Calculated properties

crystal  system  method  remark  result
splitting of surface-bound CH₃CHC into surface-bound CH₂CHC and one hydrogen adatom on the molybdenum/silicon-terminated (110) face of tetragonal MoSi₂  -  RPBE//rev-vdW-DF2  -  transition-state energy relative to the adsorbed reactant 1.00 eV
reaction Al(CH3)2Cl* → Al(CH3)Cl* + CH3* on Al-terminated RuAl(100) precovered with 1.9 chd per nm²  1.61 nm² cell, chd: 1,3-cyclohexadiene  RPBE//rev-vdW-DF2  -  transition-state energy relative to the adsorbed reactant 0.92 eV; apparent activation barrier, referenced to the gas-phase reactant 0.44 eV
the reaction MoCp(CO)2(NO)* → MoCp(CO)2* + NO* on Mo(321) precovered with 10.8 NH per nm²  1.67 nm² cell  RPBE//rev-vdW-DF2  the surface itself rearranges; an adsorbed state may be short-lived; it may split as it lands; the barrier may be far too high, as the path may not begin at the reactant's lowest pose; only an estimate, as no saddle converged  transition-state energy relative to the adsorbed reactant 2.37 eV
reaction Ir(EtCp)(chd)* → Ir(EtCp)* + chd* on Ir(111) precovered with 5.0 O per nm²  1.61 nm² cell, chd: 1,3-cyclohexadiene  optB88-vdW//rev-vdW-DF2  the same calculation in rev-vdW-DF2 missed its lab check on clean surfaces' barriers; an adsorbed state may be short-lived; the path may rise further; only an estimate, as no saddle converged  transition-state energy relative to the adsorbed reactant 0.09 eV